Simulation summary

Within r²SCAN, an O atom (bonded to 1 Ga and 2 Zn; 2.89 Å from the defect) at an O vacancy (charge 0; the missing O was bonded to 1 In and 3 Zn; nearest metals Zn at 1.6 Å, Zn at 1.8 Å, In at 1.9 Å, Zn at 2.5 Å and Ga at 3.3 Å) in a-InGaZnO4 (remark: not checked against measurements; a learned potential made the glass; with the core hole its sign may differ) is found to have an initial-state O 1s binding-energy shift (relative to its element's mean in the defect-free film) of -0.20 eV and an initial-state O 1s binding-energy shift (relative to the same atom without the defect) of 0.14 eV.